Calculated properties

Compound & Space group & Theory & Calculated band gap [eV] \\
\hline
CsAgB$_{2}$Cl$_{8}$ & P$\bar{3}$ & hybrid DFT (HSE06) & 5.69 \\
PbZrV$_{2}$O$_{8}$ & P$\bar{3}$m1 & hybrid DFT (HSE06) & 4.50 \\